{"compound": "Co2Ni2Pt", "space_group": "R-3m, rhombohedral", "system": "(0001)-plane biaxial strain: +0.8%", "method": "PET-OMat-S (machine-learned potential)", "elastic strain energy [meV/atom]": 2.094, "avg. in-plane stress (+ = tension) [GPa]": 3.409}
{"compound": "Pt4S3Se3Te2", "space_group": "Pm", "system": "+3% uniaxial strain along [100]", "method": "PBE+D3(BJ)", "elastic strain energy [meV/atom]": 2.186, "longitudinal stress in uniaxial tension (+) or compression (−) [GPa]": 1.148}
{"compound": "As5GaIn5N", "space_group": "Cm, monoclinic", "system": "uniaxially strained by +1.5% along [001], zero transverse strain", "method": "PET-OMat-S (machine-learned potential)", "elastic strain energy [meV/atom]": 1.529, "longitudinal stress in uniaxial tension (+) or compression (−) [GPa]": 1.234}
{"compound": "Br8SbV", "space_group": "P2, monoclinic", "system": "-4.5% biaxial strain in (010), no Poisson relaxation", "method": "LDA", "elastic strain energy [meV/atom]": 19.45, "avg. in-plane stress (+ = tension) [GPa]": -2.900}
{"compound": "Hg4S3Te5Zn4", "space_group": "P3m1, trigonal", "system": "+3.6% [1-100] uniaxial strain", "method": "PET-MAD-S 1.6+D3(BJ) (machine-learned potential)", "elastic strain energy [meV/atom]": 4.792, "longitudinal stress in uniaxial tension (+) or compression (−) [GPa]": 1.452}
{"compound": "Al2AsIn2Sb3", "space_group": "Pmm2, orthorhombic", "system": "(100)-plane biaxial strain: +1.6%", "method": "GGA-PBEsol", "elastic strain energy [meV/atom]": 4.731, "avg. in-plane stress (+ = tension) [GPa]": 1.552}
{"compound": "STeW", "space_group": "P-6m2, hexagonal", "system": "+2.4% biaxial strain in (0001), no Poisson relaxation", "method": "PBE+D3(BJ)", "elastic strain energy [meV/atom]": 15.56, "avg. in-plane stress (+ = tension) [GPa]": 4.897}
{"compound": "CuPd3", "space_group": "Cmmm, orthorhombic", "system": "(001)-plane biaxial strain: +0.8%", "method": "GGA-PBE", "remark": "doubtful", "elastic strain energy [meV/atom]": 1.384}
{"compound": "ordered GaAs0.8Sb0.2", "space_group": "Cm, monoclinic", "system": "+1.5% [010] uniaxial strain", "method": "GFN1-xTB (tight binding)", "elastic strain energy [meV/atom]": 1.244, "longitudinal stress in uniaxial tension (+) or compression (−) [GPa]": 1.038}
{"compound": "Ge3La2Ru6Si", "space_group": "P-6m2, hexagonal", "system": "(0001)-plane biaxial strain: -2.4%", "method": "PET-MAD-S 1.6 (machine-learned potential)", "elastic strain energy [meV/atom]": 13.50, "avg. in-plane stress (+ = tension) [GPa]": -5.477}
{"compound": "In2AlAs3", "space_group": "P3m1", "system": "-2.4% uniaxial strain along [11-20]", "method": "GGA-PBEsol", "elastic strain energy [meV/atom]": 4.224, "longitudinal stress in uniaxial tension (+) or compression (−) [GPa]": -2.074}
{"compound": "C2N2S2Sr", "space_group": "C2/c, monoclinic", "system": "uniaxially strained by -2.4% along [010], zero transverse strain", "method": "GGA-PBE", "elastic strain energy [meV/atom]": 1.632, "longitudinal stress in uniaxial tension (+) or compression (−) [GPa]": -1.115}
{"compound": "C2SiTi", "space_group": "P3m1, trigonal", "system": "(0001)-plane biaxial strain: +1%", "method": "GGA-PBE", "elastic strain energy [meV/atom]": 2.161, "avg. in-plane stress (+ = tension) [GPa]": 2.969}
{"compound": "ordered Na0.5Li0.5C", "space_group": "C2/c, monoclinic", "system": "(001)-plane biaxial strain: +1.5%", "method": "MACE-MPA-0 (machine-learned potential)", "elastic strain energy [meV/atom]": 1.825, "avg. in-plane stress (+ = tension) [GPa]": 1.321}
{"compound": "Co2CuNi", "space_group": "R3m, rhombohedral", "system": "(10-10)-plane biaxial strain: +2.4%", "method": "MACE-MPA-0 (machine-learned potential)", "elastic strain energy [meV/atom]": 12.19, "avg. in-plane stress (+ = tension) [GPa]": 6.925}
{"compound": "Mo2O11Ta2", "space_group": "R-3m, rhombohedral", "system": "uniaxially strained by +2.25% along [11-20], zero transverse strain", "method": "PET-OMat-S+D3(BJ) (machine-learned potential)", "elastic strain energy [meV/atom]": 3.752, "longitudinal stress in uniaxial tension (+) or compression (−) [GPa]": 3.381}